{"compound": "Y2C3N6", "space_group": "C2/m, #12", "method": "LDA", "remark": "doubtful: it includes the strain energy of another functional's geometry", "heat of formation [eV atom⁻¹]": -1.0}
{"compound": "Ag6TeO8", "space_group": "R-3, #148", "system": "neutral Ag vacancy (VAg), cell size N_atoms = 30", "method": "PBEsol", "mean radial shift ⟨Δr⟩ of the defect's first neighbours (negative if inward) [angstrom]": 0.085, "greatest distance moved by any host atom [angstrom]": 0.173}
{"compound": "A15 V3Ge", "space_group": "Pm-3n, #223", "system": "Mo substituting for vanadium (Mo_V), dopant: Mo, 4.17%", "method": "HSE06", "average DOS within approximately ±0.4 eV of the Fermi level [states/eV per atom]": 0.839}
{"compound": "Rh2CuSi", "space_group": "P4/mmm, #123", "method": "HSEsol", "average DOS within approximately ±0.4 eV of the Fermi level [states/eV per atom]": 0.273}